wurtzite AlN in P63mc, Sc on Al's site next to Zr on Al's site, in its lowest form at each charge
functional: r²SCAN
remark: not checked against measurements
V_rel (q = +1, EF = VBM): 15.5 Å3
relaxation volume of the defect with charge +1, electron chemical potential at the CBM: 22.3 Å3
biaxial strain coefficient of the formation energy ((001) plane, tensile strain positive) in charge state +1, Fermi energy at the valence-band maximum: -321 meV/%
strain derivative of the defect formation energy for uniaxial stress along [100] (tensile strain positive), charge state +1, EF at the VBM, minimum over defect orientations: -119 meV/%
maximum strain derivative of the defect formation energy over orientations, uniaxial tension along [100], charge state +1, Fermi level at the VBM: -112 meV/%

rhombohedral lanthanum aluminate in R-3c, No. 167, substitutional Cr on the Al site, ground-state structure at each charge state q
functional: HSE
remark: rough, as the host's stress is far from linear; not checked against measurements
V_rel (q = +1, EF = VBM): 1.8 Å3
relaxation volume of the defect with charge +1, electron chemical potential at the CBM: 0.3 Å3

AlTi2C in P63/mmc, No. 194, N interstitial, lowest-energy site, N coordinated by 3 Al and 2 Ti
functional: r²SCAN
remark: rough, from a coarse k-mesh
trace of the relaxation volume tensor: -0.3 Å3

gallium arsenide (GaAs), substitutional Na on the Ga site, ground-state structure at each charge state q
functional: r²SCAN
V_rel (q = -1, EF = VBM): 12.9 Å3
relaxation volume of the defect with charge -1, electron chemical potential at the CBM: -4.8 Å3
biaxial strain coefficient of the formation energy ((001) plane, tensile strain positive) in charge state -1, Fermi energy at the valence-band maximum: -67 meV/%
strain derivative of the defect formation energy for uniaxial stress along [110] (tensile strain positive), charge state -1, EF at the VBM, minimum over defect orientations: -44 meV/%
maximum strain derivative of the defect formation energy over orientations, uniaxial tension along [110], charge state -1, Fermi level at the VBM: -22 meV/%

magnesium oxide (MgO), complex of substitutional Ga on the Mg site and a missing Mg atom, ground-state structure at each charge state q
functional: HSE
remark: not checked against measurements
V_rel (q = +1, EF = VBM): 0.9 Å3
relaxation volume of the defect with charge +1, electron chemical potential at the CBM: 11.2 Å3

cubic yttrium oxide, complex of substitutional Al on the Y site and substitutional Zr on the Y site, ground-state structure at each charge state q
functional: r²SCAN
remark: not checked against measurements
V_rel (q = +2, EF = VBM): -18.2 Å3
relaxation volume of the defect with charge +2, electron chemical potential at the CBM: -9.5 Å3

bcc Fe in Im-3m, Pd on Fe's site
functional: GGA-PBEsol
remark: the same calculation in RPBE missed its lab check
trace of the relaxation volume tensor: 6.4 Å3
formation energy sensitivity to equibiaxial tensile strain in the (110) plane, ∂E_form/∂ε: -111 meV/%
dE_f/dε (uniaxial stress ∥ [100], tensile ε > 0): -27 meV/%

4H-silicon carbide in P63mc, No. 186, complex of a C antisite on the Si site and substitutional Mg on the Si site, ground-state structure at each charge state q
functional: DD-r2SCAN
remark: the spin is unsure; not checked against measurements
defect relaxation volume for q = 0: 2.8 Å3
rate of change of formation energy with (001) in-plane biaxial tensile strain at charge 0: -122 meV/%
dE_f/dε for uniaxial stress ∥ [100] (ε > 0 in tension, q = 0, min. over orientations): -112 meV/%
strain derivative of the defect formation energy for uniaxial stress along [100] (tensile strain positive), charge state 0, maximum over defect orientations: 60 meV/%

zircon (ZrSiO4), complex of substitutional Y on the Zr site and a missing O atom, ground-state structure at each charge state q
functional: HSE
remark: not checked against measurements
V_rel (q = +1, EF = VBM): 7.9 Å3
relaxation volume of the defect with charge +1, electron chemical potential at the CBM: 12.4 Å3
biaxial strain coefficient of the formation energy ((001) plane, tensile strain positive) in charge state +1, Fermi energy at the valence-band maximum: -111 meV/%
strain derivative of the defect formation energy for uniaxial stress along [100] (tensile strain positive), charge state +1, EF at the VBM, minimum over defect orientations: -109 meV/%
maximum strain derivative of the defect formation energy over orientations, uniaxial tension along [100], charge state +1, Fermi level at the VBM: 3 meV/%

α-Al2O3 in R-3c, Zr on Al's site next to Zr on Al's site, in its lowest form at each charge
functional: r²SCAN
remark: not checked against measurements
V_rel (q = +1, EF = VBM): 22.5 Å3
relaxation volume of the defect with charge +1, electron chemical potential at the CBM: 30.4 Å3

zinc-blende ZnSe in F-43m, In on Zn's site next to a vacancy of Se, in its lowest form at each charge
functional: HSE
remark: the pair may not be bound; not checked against measurements
V_rel (q = +3, EF = VBM): 41.2 Å3
relaxation volume of the defect with charge +3, electron chemical potential at the CBM: 75.9 Å3
biaxial strain coefficient of the formation energy ((001) plane, tensile strain positive) in charge state +3, Fermi energy at the valence-band maximum: -136 meV/%
strain derivative of the defect formation energy for uniaxial stress along [110] (tensile strain positive), charge state +3, EF at the VBM, minimum over defect orientations: -69 meV/%
maximum strain derivative of the defect formation energy over orientations, uniaxial tension along [110], charge state +3, Fermi level at the VBM: -67 meV/%

hexagonal lanthanum oxide in P-3m1, No. 164, complex of substitutional Sr on the La site and a missing O atom, ground-state structure at each charge state q
functional: HSE
remark: not checked against measurements
V_rel (q = -1, EF = VBM): 10.0 Å3
relaxation volume of the defect with charge -1, electron chemical potential at the CBM: 9.2 Å3
biaxial strain coefficient of the formation energy ((001) plane, tensile strain positive) in charge state -1, Fermi energy at the valence-band maximum: -101 meV/%
strain derivative of the defect formation energy for uniaxial stress along [100] (tensile strain positive), charge state -1, EF at the VBM, minimum over defect orientations: -28 meV/%
maximum strain derivative of the defect formation energy over orientations, uniaxial tension along [100], charge state -1, Fermi level at the VBM: -12 meV/%

gallium nitride (GaN), complex of substitutional Cd on the Ga site and the Li interstitial, ground-state structure at each charge state q
functional: r²SCAN
remark: not checked against measurements
defect relaxation volume for q = 0: 12.8 Å3
rate of change of formation energy with (001) in-plane biaxial tensile strain at charge 0: -229 meV/%
dE_f/dε for uniaxial stress ∥ [100] (ε > 0 in tension, q = 0, min. over orientations): -80 meV/%
strain derivative of the defect formation energy for uniaxial stress along [100] (tensile strain positive), charge state 0, maximum over defect orientations: -71 meV/%

aluminum arsenide (AlAs), complex of substitutional O on the As site and substitutional Si on the Al site, ground-state structure at each charge state q
functional: r²SCAN
remark: the pair may not be bound; not checked against measurements
V_rel (q = +2, EF = VBM): -6.9 Å3
relaxation volume of the defect with charge +2, electron chemical potential at the CBM: -13.2 Å3
min. slope of formation energy vs. (001) biaxial tensile strain across orientational variants of the defect, q = +2, EF = VBM: -5 meV/%
max. slope of formation energy vs. (001) biaxial tensile strain across orientational variants of the defect, q = +2, EF = VBM: 112 meV/%
strain derivative of the defect formation energy for uniaxial stress along [110] (tensile strain positive), charge state +2, EF at the VBM, minimum over defect orientations: -13 meV/%
maximum strain derivative of the defect formation energy over orientations, uniaxial tension along [110], charge state +2, Fermi level at the VBM: 109 meV/%

carbon (C) in Fd-3m, No. 227, complex of substitutional Be and substitutional Si, ground-state structure at each charge state q
functional: DD-r2SCAN
remark: the pair may not be bound
V_rel (q = -2, EF = VBM): 12.6 Å3
relaxation volume of the defect with charge -2, electron chemical potential at the CBM: 10.9 Å3
biaxial strain coefficient of the formation energy ((001) plane, tensile strain positive) in charge state -2, Fermi energy at the valence-band maximum: -660 meV/%
strain derivative of the defect formation energy for uniaxial stress along [110] (tensile strain positive), charge state -2, EF at the VBM, minimum over defect orientations: -335 meV/%
maximum strain derivative of the defect formation energy over orientations, uniaxial tension along [110], charge state -2, Fermi level at the VBM: -318 meV/%

hafnon (hafnium silicate), complex of substitutional Al on the Si site and substitutional P on the Si site, ground-state structure at each charge state q
functional: HSE
remark: not checked against measurements
V_rel (q = +1, EF = VBM): 3.5 Å3
relaxation volume of the defect with charge +1, electron chemical potential at the CBM: 7.5 Å3

monoclinic HfO2 in P21/c, Sn on Hf's site next to Sr on Hf's site, in its lowest form at each charge
functional: HSE
remark: not checked against measurements
V_rel (q = -2, EF = VBM): 15.7 Å3
relaxation volume of the defect with charge -2, electron chemical potential at the CBM: 15.6 Å3
biaxial strain coefficient of the formation energy ((001) plane, tensile strain positive) in charge state -2, Fermi energy at the valence-band maximum: -285 meV/%
strain derivative of the defect formation energy under uniaxial tension along [100], charge state -2, Fermi level at the VBM: -169 meV/%

titanium diboride (TiB2) in P6/mmm, No. 191, interstitial N diffusion, at the highest-energy saddle point for 3D diffusion, N coordinated by 2 B
functional: r²SCAN
remark: rough, from a coarse k-mesh
trace of the relaxation volume tensor: 12.2 Å3

disilicon dinitride oxide (Si2N2O) in Cmc21, No. 36, oxygen–silicon divacancy, ground-state structure at each charge state q
functional: HSE
remark: not checked against measurements
V_rel (q = -2, EF = VBM): 11.2 Å3
relaxation volume of the defect with charge -2, electron chemical potential at the CBM: -7.4 Å3
biaxial strain coefficient of the formation energy ((001) plane, tensile strain positive) in charge state -2, Fermi energy at the valence-band maximum: -124 meV/%
strain derivative of the defect formation energy under uniaxial tension along [100], charge state -2, Fermi level at the VBM: -2 meV/%

gallium phosphide (GaP), substitutional vanadium on the Ga site, ground-state structure at each charge state q
functional: HSE
remark: not checked against measurements
V_rel (q = -1, EF = VBM): 3.7 Å3
relaxation volume of the defect with charge -1, electron chemical potential at the CBM: 7.0 Å3
biaxial strain coefficient of the formation energy ((001) plane, tensile strain positive) in charge state -1, Fermi energy at the valence-band maximum: -23 meV/%
strain derivative of the defect formation energy for uniaxial stress along [110] (tensile strain positive), charge state -1, EF at the VBM, minimum over defect orientations: -24 meV/%
maximum strain derivative of the defect formation energy over orientations, uniaxial tension along [110], charge state -1, Fermi level at the VBM: 1 meV/%

tantalum (Ta) in Im-3m, No. 229, interstitial B diffusion, at the highest-energy saddle point for 3D diffusion, B coordinated by 4 Ta
functional: r²SCAN
remark: rough, from a coarse k-mesh
trace of the relaxation volume tensor: 10.5 Å3

palladium monosilicide (PdSi) in Pnma, No. 62, rearranged defect that replaces one Si with N
functional: r²SCAN
remark: may depend on the cell's size
defect relaxation volume (192-site supercell): -0.3 Å3
minimum interatomic distance between the defect atom and Si: 1.80 Å
QTAIM charge of the N defect atom: -2.48 e

germanium (Ge), substitutional Cd, ground-state structure at each charge state q
functional: r²SCAN
defect relaxation volume for q = 0: 10.9 Å3
rate of change of formation energy with (001) in-plane biaxial tensile strain at charge 0: -63 meV/%
dE_f/dε for uniaxial stress ∥ [110] (ε > 0 in tension, q = 0, min. over orientations): -56 meV/%
strain derivative of the defect formation energy for uniaxial stress along [110] (tensile strain positive), charge state 0, maximum over defect orientations: -6 meV/%

alpha-quartz SiO2 in P3221, Sn on Si's site next to interstitial K, in its lowest form at each charge
functional: DD-r2SCAN
remark: depends on the cell's size; not checked against measurements
V_rel (q = +1, EF = VBM): 41.8 Å3
relaxation volume of the defect with charge +1, electron chemical potential at the CBM: 62.5 Å3
biaxial strain coefficient of the formation energy ((001) plane, tensile strain positive) in charge state +1, Fermi energy at the valence-band maximum: -176 meV/%
strain derivative of the defect formation energy for uniaxial stress along [100] (tensile strain positive), charge state +1, EF at the VBM, minimum over defect orientations: -107 meV/%
maximum strain derivative of the defect formation energy over orientations, uniaxial tension along [100], charge state +1, Fermi level at the VBM: -24 meV/%

gold (Au) in Fm-3m, No. 225, phosphorus replacing gold at the intrinsic stacking fault on the (111) plane
functional: r2SCAN (VASP)
defect relaxation volume away from the fault, in the bulk-like region: 1.7 Å3

ordered Hf0.5Zr0.5O2 in Pc, No. 7, complex of substitutional N on the O site and substitutional Ti on the Hf site, atomically ordered alloy, global-minimum geometry for each charge state q
functional: HSE
remark: not checked against measurements
V_rel (q = +3, EF = VBM): 1.5 Å3
relaxation volume of the defect with charge +3, electron chemical potential at the CBM: 6.7 Å3
biaxial strain coefficient of the formation energy ((001) plane, tensile strain positive) in charge state +3, Fermi energy at the valence-band maximum: -18 meV/%
strain derivative of the defect formation energy under uniaxial tension along [100], charge state +3, Fermi level at the VBM: -26 meV/%

bixbyite indium oxide, complex of substitutional Hf on the In site and substitutional N on the O site, ground-state structure at each charge state q
functional: DD-r2SCAN
remark: the pair may not be bound; not checked against measurements
V_rel (q = +2, EF = VBM): 3.7 Å3
relaxation volume of the defect with charge +2, electron chemical potential at the CBM: 15.1 Å3
min. slope of formation energy vs. (001) biaxial tensile strain across orientational variants of the defect, q = +2, EF = VBM: -107 meV/%
max. slope of formation energy vs. (001) biaxial tensile strain across orientational variants of the defect, q = +2, EF = VBM: 44 meV/%
strain derivative of the defect formation energy for uniaxial stress along [110] (tensile strain positive), charge state +2, EF at the VBM, minimum over defect orientations: -47 meV/%
maximum strain derivative of the defect formation energy over orientations, uniaxial tension along [110], charge state +2, Fermi level at the VBM: 42 meV/%

silicon (Si), complex of substitutional Sb and substitutional Te, ground-state structure at each charge state q
functional: r²SCAN
V_rel (q = +1, EF = VBM): 24.3 Å3
relaxation volume of the defect with charge +1, electron chemical potential at the CBM: 21.5 Å3
biaxial strain coefficient of the formation energy ((001) plane, tensile strain positive) in charge state +1, Fermi energy at the valence-band maximum: -186 meV/%
strain derivative of the defect formation energy for uniaxial stress along [110] (tensile strain positive), charge state +1, EF at the VBM, minimum over defect orientations: -108 meV/%
maximum strain derivative of the defect formation energy over orientations, uniaxial tension along [110], charge state +1, Fermi level at the VBM: -67 meV/%

zinc telluride (ZnTe), substitutional Sn on the Zn site, ground-state structure at each charge state q
functional: HSE
remark: not checked against measurements
defect relaxation volume for q = 0: 28.7 Å3
rate of change of formation energy with (001) in-plane biaxial tensile strain at charge 0: -79 meV/%
strain derivative of the defect formation energy under uniaxial tension along [110], charge state 0: -39 meV/%

zinc-blende Si0.5Ge0.5 in F-43m, No. 216, substitutional Fe on the Si site, atomically ordered alloy, global-minimum geometry for each charge state q
functional: r²SCAN
remark: the spin is unsure; not checked against measurements
defect relaxation volume for q = 0: 1.9 Å3
rate of change of formation energy with (001) in-plane biaxial tensile strain at charge 0: -13 meV/%
dE_f/dε for uniaxial stress ∥ [110] (ε > 0 in tension, q = 0, min. over orientations): -6 meV/%
strain derivative of the defect formation energy for uniaxial stress along [110] (tensile strain positive), charge state 0, maximum over defect orientations: -6 meV/%

zinc sulfide (ZnS) in F-43m, No. 216, S vacancy at an intrinsic stacking fault on the (111) plane, in the q = 0 charge state
functional: r²SCAN
defect relaxation volume away from the fault, in the bulk-like region: -19.3 Å3

zinc oxide (ZnO), substitutional Os on the Zn site, ground-state structure at each charge state q
functional: DD-r2SCAN
remark: the spin is unsure; not checked against measurements
V_rel (q = +1, EF = VBM): 8.5 Å3
relaxation volume of the defect with charge +1, electron chemical potential at the CBM: 11.0 Å3
biaxial strain coefficient of the formation energy ((001) plane, tensile strain positive) in charge state +1, Fermi energy at the valence-band maximum: -196 meV/%
strain derivative of the defect formation energy for uniaxial stress along [100] (tensile strain positive), charge state +1, EF at the VBM, minimum over defect orientations: -98 meV/%
maximum strain derivative of the defect formation energy over orientations, uniaxial tension along [100], charge state +1, Fermi level at the VBM: -31 meV/%